ordered Ga0.5Al0.5Sb (P-4m2), point defect Br_Sb, alloy with ordered site occupancies
functional: r2SCAN+rVV10
Bader charge of the Br atom (defect charge +2): -0.82 e
Bader charge of the Br atom (defect charge +1): -0.84 e
Bader charge of the Br atom (defect charge 0): -0.89 e